First-principles data

Task: estimate the r2SCAN+rVV10 result for the reaction Zr-O + CH3OH → Zr-OCH3 + H-O of one molecule with one Zr-O bond in amorphous ZrO2 (at one 2.02 Å bond picked for a low transition state, with the attacked Zr bonded to 6 O, and the leaving O to 3 Zr at angles of 130° and 132° to the bond, before the molecule comes) (remark: a learned potential made the glass).
Answer: attacked-Zr Bader charge 2.64 e and Bader charge on the leaving O atom -1.32 e